Zn₃Cu₂Hf₃ (space group P6̄2m), Fe_Cu, 1 in 6 by r²SCAN => density of states within about 0.4 eV of the Fermi level 0.669 states/eV per atom
(112̄0)-oriented HgSbP surface (space group P3m1), 3.8 Å film by r²SCAN => surface energy 0.2 J/m²